Simulation summary

According to HSE06-D3(BJ)//r2SCAN+rVV10, the reaction C4H9S* + H2 → BuSH + H* at a full inhibitor layer of butanethiol (bound by BuSH + OH* → C4H9S* + H2O; 4.1 per nm²) on amorphous MoO3 surface bearing 4.1 OH groups per square nanometer, a model of the native oxide on Mo metal (supercell area of 1.46 nm²) (remark: r2SCAN+rVV10 missed its lab check on layers' densities and losses; a lower path may exist; one patch of a glass that a learned potential made) has an activation barrier relative to the adsorbed state of 1.43 eV and an energy of the transition state with respect to the separated reactants of 1.36 eV.